r²SCAN predicts that a silicon dangling bond back-bonded to three N atoms with an H atom added, near the interface of Si3N4 on the polar faces of Al0.25Ga0.75N (N-face (000-1) Al0.25Ga0.75N/a-Si3N4 interface 2, 5.1 Å into the Si3N4) (remark: one site in one model; a lower structure may be missing; the defect moves or rebonds away from this site; not checked against measurements) has a binding energy (positive if bound) relative to interstitial H 5.7 Å into the amorphous Si3N4 (Fermi level at the CBM of Al0.25Ga0.75N) of 0.97 eV. HSE06 ΔSCF on r²SCAN+rVV10 geometries predicts that an N atom (in C5H12CuNO; bonded to 3 C and Cu) of the adsorbed product of the step Si-H* + Cu(dmap)2 → Si-Cu(dmap)* + Hdmap (dmap = 1-dimethylamino-2-propoxo) on Si(100)-(2×1):H with H–Si–Si–H dimers (coverage 0.85 × 10¹⁴ cm⁻²) (remark: its lab check passed, but had no case like this; the product may have lower forms) has a core-level N 1s binding energy (from the vacuum level of the adsorbate-free surface, calibrated to one measured line) of 404.67 eV. r²SCAN on HSE06 geometries predicts that interstitial Ru in alpha-Al2O3 [R-3c] (charge 0, spin 1, about S6 symmetry) (remark: the ground state is unsure) has a net spin on all the Al atoms of -0.01 electrons, a net spin on all the O atoms of 0.43 electrons and a net spin on all the Ru atoms of 1.58 electrons. PBEsol ΔSCF on r²SCAN geometries predicts that Ca on Zr's site next to Nb on Zr's site in monoclinic ZrO2 [P21/c] (charge -1, atom: O with 1 Nb at 1.85 Å, 1 Zr at 2.19 Å and 1 Ca at 2.28 Å, 1.9 Å from the defect) (remark: such values missed their lab check) has a core-level O 1s binding-energy shift (relative to the same site in the perfect crystal) of -0.08 eV and a core-level O 1s binding-energy shift (relative to the mean over O's sites in the perfect crystal) of -0.31 eV. LAK on r²SCAN geometries predicts that an O atom (bonded to 2 Ga and 1 Zn; 2.81 Å from the defect) at interstitial H (charge -1; as H on metal; nearest metals Ga at 1.6 Å, Zn at 2.3 Å, Zn at 2.4 Å, Ga at 2.7 Å and Zn at 3.1 Å) in In-Ga-Zn oxide (amorphous, 1:3:2 metal atomic ratio) (remark: such values missed their lab check; a learned potential made the glass; usually not the lowest form at this charge; the sign means little, as η is near 1) has a quadrupole coupling C_Q of ¹⁷O of -2.93 MHz. RPBE on r²SCAN geometries gives vacancy-assisted Ca migration in cubic Al3Sc [No. 221] (Al sublattice, paired with V_Al, rich limits at the elemental references or the onset of spontaneous vacancy formation, other compounds not considered) (remark: the same calculation in r2SCAN missed its lab check; diffusion in real samples may be far faster) an activation energy of diffusion with equilibrium vacancies (Al-rich) of 2.20 eV and an activation energy of diffusion with equilibrium vacancies (Sc-rich) of 1.62 eV. PBEsol at r²SCAN's lattice gives Be on Ga's site in beta-Ga2O3 [C2/m] (charge -1, at a 4-fold site of Ga, Cs symmetry) a mean distance from Be to 3 O neighbours (for the defect's Be) of 1.662 Å. rev-vdW-DF2 gives SiFN(CH3)2 adspecies on the Si termination of Mo5Si3(110) a net Bader charge on the adsorbate of -0.04 e, a work function change on adsorption (one adsorbate per 1.01 nm²) of -0.44 eV and a highest harmonic wavenumber of the adsorbate of 3049 cm-1. ωB97M-V/SMD//B3LYP-D4 predicts that the aqueous cleavage of the Sc-N bond of Sc(OH)F(H2O)-NHSc(OH)2(H2O) (a cluster model of ScN) by OH⁻ (3 further explicit waters, etchant at 1 mol/L, hydrolysis) (remark: this method missed its lab check; includes the metal's uptake of water; the metal may hold too few waters; forms with a further bridge, which can be much lower, were left out) has a Gibbs energy of the reactant complex relative to the separated reactants (25 °C) of -97.6 kJ/mol, a Gibbs energy of the transition state relative to the separated reactants (Sc-N breaks and H transfer, 25 °C) of -54.2 kJ/mol and a Gibbs energy of the product complex relative to the separated reactants (25 °C) of -154.1 kJ/mol. HSE gives substitutional Ge on an Si site near the amorphous SiO2/amorphous InGaZnO4 interface (interface 2, depth 2.4 Å into a-SiO2, 4 oxygen neighbors) (remark: one site in one model; shallow levels aren't counted) a stable charge across the gap of amorphous InGaZnO4 of 0.00 e. rev-vdW-DF2 gives the band of the C-C stretch of CH2 bonded to C and Si (mixed with the rock of CH3 bonded to C; C-C stretch of CH3 bonded to C; the lower in wavenumber of 2 such; one mode per cell) at the reacting site after the step N-H* + Si(nPr)Cl3 → N-Si(nPr)Cl2* + HCl on β-Si3N4(0001) surface terminated with 6.0 NH2 and 6.0 NH per nm² (1.5 nm² surface cell) (remark: not checked against measurements; the product may have lower forms) an infrared intensity (per cell, field normal to the surface) of 0.3 km/mol. HISS gives interstitial H near the interface of orthorhombic HfO2(100) on amorphous SiO2 (1.9 Å into the amorphous SiO2 from interface 1, bonded to 1 O at charge +1, bonded to 1 Si at charge -1) (remark: one site in one model; shallow levels aren't counted; its depth differs with its charge) a stable charge with the Fermi level at the VBM of orthorhombic HfO2 of 1 e and a stable charge with the Fermi level at the CBM of orthorhombic HfO2 of -1 e. r²SCAN-D4/SMD//B3LYP-D4 gives the aqueous cleavage of the Si-N bond of Si(NHSiH3)F2-NHSiH3 (a cluster model of silicon nitride) by H3PO4 with H3O⁺ (3 further explicit waters, etchant at 1 mol/L, its parts already together, an alternative to the lowest path found, associative path) (remark: this method missed its lab check; ωB97M-V's Si-N barriers are far below those from measured etch rates) a Gibbs energy barrier at 25 °C (largest rise from the reactants or any minimum reached first) of 51.9 kJ/mol. r²SCAN gives polar orthorhombic (Pca21) ZrO2 with Al on 6.25% of the cation sites and Cl on 3.12% of the anion sites (fully relaxed Zr30Al2O62Cl2 supercell, one special quasi-random structure) (remark: not checked against measurements) a lattice constant a of 5.352 Å, a lattice constant b of 5.076 Å and a lattice constant c of 5.113 Å. r²SCAN on HSE06 geometries gives Pb on Hf's site in monoclinic HfO2 [P21/c] (charge -1, spin 1/2, about C1 symmetry, nucleus: Hf with 7 O at 1.99 to 2.25 Å, 3.93 Å from the atom with the most spin) (remark: this charge is never the stable one; the isotropic part lacks core polarization) an isotropic ¹⁷⁷Hf hyperfine coupling a of 5.06 MHz and an axial ¹⁷⁷Hf hyperfine coupling b (A∥ = a + 2b) of 0.78 MHz. harmonic transition-state theory on optB88-vdW//rev-vdW-DF2 predicts that the reaction SiH2I2* → SiHI2* + H* on Si-terminated Mo3Si(110) precovered with 17.0 O per nm² (1.35 nm² cell) (remark: the same calculation in rev-vdW-DF2 missed its lab check on clean surfaces' barriers; the layer has a lower arrangement that the search missed; the barrier may be too high, as the path starts above the reactants' lowest state; the saddle has no imaginary mode on a rigid slab; the surface itself rearranges; counts from the reactant's rearranged layer; the top may be too high, as its layer is in a higher form than the reactant's; the search may have missed a lower arrangement of the layer; may include a further rebuilding of the surface; any barrier to entering the layer is left out; the saddle is mainly another motion than the bond's breaking) has a log10 of the reaction probability per collision from the gas (300 °C, if the layer doesn't block it) of -4.2. LDA gives wurtzite AlN with Mg on 16.7% of the cation sites and Hf on 16.7% of the cation sites ((0001) film at 0% biaxial strain, one quasi-random Al32Mg8Hf8N48 cell, lowest unconstrained path found for polarization reversal in 48 formula units) (remark: not checked against measurements) a switching barrier of 64.8 meV per formula unit. r²SCAN on r²SCAN+rVV10 geometries predicts that a C atom (bonded to 3 H and C) of intact adsorbed HNEtMe on Ir(111) with a quarter monolayer of O adsorbed at fcc hollows in a (2×2) pattern (coverage 0.98 × 10¹⁴ cm⁻²) has a Bader charge of C (ground state) of 0.07 e. rev-vdW-DF2 predicts that the reaction SiH3CH3* → CH3* + SiH3* on Si-terminated CoSi2(111) precovered with 3.4 (EtCp) per nm² (1.49 nm² cell) (remark: this method missed its lab check on clean surfaces' barriers; the layer has a lower arrangement that the search missed; only an estimate, as no saddle converged; the clean surface's cell may differ in width) has an energy of the transition state less that on the clean surface, both relative to the gas of 1.51 eV. r²SCAN+rVV10 predicts that the reaction Hf(py)2* + 4 F* → Hf vacancy + HfF4(py)2(g) (py = pyridine) at a top Hf atom (originally bonded to 6 F; already out on the surface, 6.3 Å from its lattice site) on fluorinated monoclinic HfO2(-111), with 18.3 F per nm² (in a rebuilt form of the surface, 1.31 nm² cell) (remark: not checked against measurements; crowded by its periodic images; the surface has many rebuilt forms, and lower ones may exist; the surface is metastable, as it has a lower form) has a desorption energy of the etch product of 3.99 eV. detailed balance with unit sticking on optB88-vdW//rev-vdW-DF2 predicts that BF3_ads on rhodium (100) (remark: the same calculation in rev-vdW-DF2 missed its lab check on binding energies) has a log10 of the desorption rate constant in s⁻¹ (200 °C) of 12.0, a log10 of the desorption rate constant in s⁻¹ (300 °C) of 12.3 and a log10 of the desorption rate constant in s⁻¹ (400 °C) of 12.5. r²SCAN+rVV10//rev-vdW-DF2 predicts that CH3OH(a) → CH3O(a) + H(a) on the Mo(110) surface with a preadsorbed oxygen density of 8.0 atoms/nm² (supercell area of 1.12 nm²) (remark: the same calculation in rev-vdW-DF2 missed its lab check on clean surfaces' barriers; any barrier to entering the layer is left out) has an energy of the transition state relative to the gas-phase reactant of -0.40 eV. rev-vdW-DF2 predicts that the reaction MoF5(g) + 5/4 N2H4(g) → MoN(cr) + 3/4 N2(g) + 5 HF(g) (remark: this method missed its lab check, putting depositions too far uphill) has an electronic reaction energy of -0.79 eV, a reaction free energy with each gas at 1 bar (200 °C) of -3.08 eV, a reaction free energy with each gas at 1 bar (300 °C) of -3.49 eV and a reaction free energy with each gas at 1 bar (400 °C) of -3.92 eV. DD-r²SCAN predicts that the C–Ge complex (CSi–GeSi) in quartz (SiO2) [No. 154] (overall spin moment 1 μB when the defect charge is +1, 0 μB when it is 0) has a transition level above valence band (+1/0) of 2.62 eV and a transition level below conduction band (+1/0) of 7.96 eV.